First-principles data

PBEsol run on TiMnAlGa (#139) finished: TiMnAl2–TiMnGa2 mixing energy (P4/mmm endmembers as reference) = -3.938 meV/atom, ν (Hill average) = 0.255, isotropic aggregate VP = 6.323 km/s, vt (polycrystal) = 3.624 km/s, θD^el = 497.0 K